DFT (PBE) gives rock-salt ScN (space group Fm-3m) a DOS within ~0.2 eV of EF of 0.022 states/eV per atom.

DFT (r2SCAN) gives Ag1 Pd2 Sn1 (space group P-6m2) a DOS within ~0.2 eV of EF of 0.334 states/eV per atom, a mean carrier speed at the Fermi energy of 7.139 10⁵ m/s, a ħω_p (directional average) of 5.805 eV, an ωp (basal plane) of 6.208 eV, a ħω_p,c of 4.900 eV and a ρ0λ averaged over transport directions of 13.05 10⁻¹⁶ Ω m².